DFT results

crystal; space group; system; method; result; measured
L10 FeNi; P4/mmm; transition: Curie; PBE linear response, Monte Carlo; linear-response Curie temperature TC 1125 K; FeNi (Fm-3m): Curie temperature 480 °C
Na2Co2O5 (sodium cobalt oxide); Ccc2; -; r²SCAN; cell volume per atom 15.9 Å³/atom; -
BaSrI3 (barium strontium iodide); Cc; -; r2SCAN+rVV10; heat of formation -1.81 eV/atom; -
Pt2In2O7 (platinum indium oxide); Fd-3m; -; r²SCAN; cell volume per atom 11.3 Å³/atom; -
Ba-Hg-Sn compound BaHg2Sn2; I4/mmm; -; r²SCAN; heat of formation -0.45 eV/atom; -
Na3CrO4; I-42m; -; HSE; HSE06 band gap 2.27 eV; -
Cs3Mn4Te6 (cesium manganese telluride); F222; -; GGA-PBE; "D_calc 4.91 g/cm³; energy above the convex hull of competing phases 57 meV atom⁻¹; cohesive energy (E_coh) 3.02 eV/atom; density of states at the Fermi energy 0.47 per eV per atom"; -
hexagonal perovskite BaNiO3; -; -; PBE+U; heat of formation -1.71 eV/atom; -
MgSnAsP; I2_12_12_1; -; HSE; calculated minimum vertical gap between the valence and conduction bands 1.72 eV; -
Gd-Al compound GdAl3; P6_3/mmc; -; r²SCAN; "max. atomic moment 7.15 μ_B; saturation magnetic polarisation Js 0.00 T; abs((N_↑ − N_↓)/(N_↑ + N_↓)) at EF 0.0 %; energy change from FM to the most stable non-FM ordering -24 meV per magnetic atom"; -
Ba3Sb; I4/mmm; -; r²SCAN; cell volume per atom 50.0 Å³/atom; -
Rb2Pd3S4 (rubidium palladium sulfide); Fmmm; -; r2SCAN+rVV10; magnetization M 0.00 μ_B/atom; -
La3VAs5 (lanthanum vanadium arsenide); P6_3/mcm; -; r²SCAN; "D_calc 6.70 g/cm³; energy above the convex hull of competing phases 76 meV atom⁻¹; cohesive energy (E_coh) 4.72 eV/atom; density of states at the Fermi energy 0.53 per eV per atom"; -
Li3CaMg2N3; R3m; -; r²SCAN; cell volume per atom 11.7 Å³/atom; -
BaSrCl4 (barium strontium chloride); Pmc2_1; -; r2SCAN+rVV10; "D_calc 3.74 g/cm³; energy above the convex hull of competing phases 8 meV atom⁻¹; cohesive energy (E_coh) 4.55 eV/atom"; -
La2MoO6; Ccce; -; r²SCAN; "D_calc 5.78 g/cm³; energy above the convex hull of competing phases -66 meV atom⁻¹; cohesive energy (E_coh) 6.57 eV/atom"; -
LaAgO2 (lanthanum silver oxide); Pnma; -; r2SCANh; magnetization M 0.00 μ_B/atom; -
K2AgCuO4; Immm; -; HSE; calculated minimum vertical gap between the valence and conduction bands 3.06 eV; -
PbHgF4; P21/m; -; LDA; cell volume per atom 13.7 Å³/atom; -
Sc2O2(SO4); P-4; -; PBE0; heat of formation -2.70 eV/atom; -
YUN3 (yttrium uranium nitride); Pnma; -; GGA-PBE; heat of formation -1.44 eV/atom; -
MnFe2O2F4; Pnnm; -; r2SCAN+U; magnetization M 0.00 μ_B/atom; -
Na2Be4SiP2; I4/mmm; -; DD-RSH-CAM; calculated electronic band gap 0.61 eV; -
Hf-Al compound Hf2Al; I4/mcm; -; r²SCAN; "D_calc 10.50 g/cm³; cohesive energy (E_coh) 5.75 eV/atom; density of states at the Fermi energy 0.875 per eV per atom"; density 10.283 g/cm³ (X-ray)